DFT results

CuZrF6 (space group C2/m), (001) surface, 12.4 Å film by r2SCAN meta-GGA → mean NN distance 1.928 angstrom, extent of the slab's atomic coordinates along the surface normal 12.10 angstrom, shortest nearest-neighbor distance 1.896 angstrom